DFT results

Within DFT (r2SCAN), the full 60° dislocation in cubic gallium arsenide (F-43m, No. 216) (Burgers vector 1/2⟨110⟩, line along ⟨110⟩, glide plane (111), core structure: Ga core: glide set, with a 5/7 ring and a single period; As core: glide set, with a 5/7 ring and its core atoms paired along the line, dipole array with cores 20 Å apart) (remark: not checked against measurements) is found to have a shortest Ga-As bond length at the As core of 2.38 Å, a d_max(Ga–As) at the As core of 2.66 Å, a shortest As–As bond in the As dislocation core of 2.46 Å and a length of the most extended arsenic–arsenic bond at the arsenic core of 2.81 Å.